* CuZnSn<sub>2</sub>O<sub>6</sub> (R3): PBE+D3 DOS at the Fermi level 0.484 states/eV per atom, spin polarization around the Fermi energy -100 %, largest local magnetic moment (spin contribution) 0.623 μ_B
* Fe<sub>4</sub>Ni (C2/m): GGA-PBE DOS at the Fermi level 0.849 states/eV per atom, spin polarization around the Fermi energy -24.50 %, largest local magnetic moment (spin contribution) 2.500 μ_B
* Si<sub>2</sub>CGe (R3m): SCAN DOS at the Fermi level 0.207 states/eV per atom, average electron speed at the Fermi level 8.412 10⁵ m/s
* Pb<sub>2</sub>CGe (R3m), [0001]–[1-100] shear strain: +5.4%: PBE+D3 DOS at the Fermi level 0.243 states/eV per atom, strain energy 4.977 meV atom⁻¹, σ<sub>shear</sub> 1.097 GPa
* Al<sub>2</sub>HgSn (Cm): GGA-PBEsol DOS at the Fermi level 0.436 states/eV per atom
* TlAuNP (R3m), 3 GPa: r2SCAN+D3(BJ) DOS at the Fermi level 0.598 states/eV per atom
* HfCoVSi<sub>2</sub> (I-4m2), same cell size and shape as HfCoNiSi<sub>2</sub>: GGA-PBE DOS at the Fermi level 0.889 states/eV per atom, spin polarization around the Fermi energy 9.06 %, largest local magnetic moment (spin contribution) 0.934 μ_B
* ordered Ge<sub>0.25</sub>Sn<sub>0.375</sub>Si<sub>0.375</sub> (R3m), 1 GPa: GGA-PBEsol DOS at the Fermi level 0.037 states/eV per atom